DFT results

According to r2SCAN, AgGaTe2 (I-42d) (temperature: 300, doping: 20) has an n-type power factor anisotropy at 300 K (best-axis peak over worst-axis value at the same doping) of 1.1, a Fermi surface complexity factor at 300 K for a hole concentration of 10²⁰ cm⁻³ of 1.7 and a p-type PF_best/PF_worst at 300 K and the optimal doping for the best axis of 1.3.